First-principles data

According to r2SCAN meta-GGA, ScPd3Ge2 (#12) has a volume of 16.8 Å³ per atom.

At the r2SCAN meta-GGA level, La2PdPtSn4 (#6) shows a unscreened plasma energy of free electrons of 3.89 eV, a least unscreened plasma energy over polarisations of 2.88 eV, a lowest plasmon of 12.71 eV, a sunlight absorbed by an opaque piece of 47 %, a daylight through a 10 nm film of 25 % and a width of hyperbolic range of 0.00 eV.

At the r2SCAN+rVV10 level, La4RhSe3 (#65) shows an elastic constant (C44) of 25.7 GPa, an elastic constant (C55) of 57.9 GPa and an elastic constant (C66) of 24.5 GPa.

According to r2SCAN meta-GGA, YbSi3 (#139) has a states at the Fermi level per eV per atom of its element (Yb 5d) of 0.33, a states at the Fermi level per eV per atom of its element (Yb 4f) of 0.71 and a states at the Fermi level per eV per atom of its element (Si 3p) of 0.30.

According to r2SCAN+rVV10, Sr3RhBi (#12) has a formation energy of -0.57 eV per atom.

At the r2SCAN meta-GGA level, Y2GaSi2 (Immm) shows a mean interband ε2 from 800 to 2500 nm of 24.

At the r2SCAN meta-GGA level, NaTlF4 (#152) shows a shear modulus of 26.8 GPa, a Young's modulus of 70.8 GPa, a Poisson ratio of 0.32, a density of 6.34 g/cm³, a hydrostatic bulk modulus of 66.1 GPa and a universal anisotropy index of 0.96.

At the r2SCAN + spin-orbit coupling level, Cs3LaAc2O6 (C2/m) shows a valence spin splitting of 0.00 meV, a valence spin splitting coefficient α of 0.00 eV Å, a conduction spin splitting of 0.00 meV and a conduction spin splitting coefficient α of 0.00 eV Å.

According to r2SCAN meta-GGA, W2N3 (#8) has a bulk modulus of 287 GPa.

According to r2SCAN+U, MgCoSn2V3(PO4)6 (#1) has a mean Bader basin volume (Mg) of 5.1 Å³, a mean Bader basin volume (Co) of 9.7 Å³, a mean Bader basin volume (Sn) of 23.4 Å³, a mean Bader basin volume (V) of 7.6 Å³, a mean Bader basin volume (P) of 2.8 Å³ and a mean Bader basin volume (O) of 15.4 Å³.

At the r2SCAN+U level, Mn7(PO4)6 (P-1) shows a magnetisation of 0.57 T.

At the r2SCAN meta-GGA level, ScPtSi3 (#65) shows an electrons per atom (filled shells, Sc 3d) of 1.9, a band centre from the Fermi level (filled shells, Sc 3d) of -2.20 eV, an electrons per atom (filled shells, Pt 5d) of 8.9, a band centre from the Fermi level (filled shells, Pt 5d) of -5.44 eV, an electrons per atom (filled shells, Si 3p) of 2.9 and a band centre from the Fermi level (filled shells, Si 3p) of -4.44 eV.